DFT results

Calculations on the band of the rock of CH3 bonded to Si (mixed with the antisymmetric Si-C stretch of CH3 bonded to Si; the 2nd highest in wavenumber of 3 such; 2 modes per cell) at the reacting site after the step Si-H* + SiMe3(NMe2) → Si-SiMe3* + HNMe2 on H-terminated Si(111) (one H per surface Si atom) (1.2 nm² supercell) with rev-vdW-DF2 (remark: the product may have lower forms) yield a harmonic vibrational frequency (intensity-weighted average) of 732 cm⁻¹.
Calculations on the band of the O-H stretch of weakly hydrogen-bonded OH bonded to Si (2 modes per cell) at the reacting site before the step O-H* + SiPh(OMe)3 → O-SiPh(OMe)2* + MeOH on low-cristobalite SiO2(101) (single-silanol coverage: 4.9 nm⁻²) (1.6 nm² supercell) with r2SCAN+rVV10 (remark: such values missed their lab check in r2SCAN+rVV10) yield a harmonic vibrational frequency (intensity-weighted average) of 3697 cm⁻¹ and an ω_harm (D in place of H) of 2692 cm⁻¹.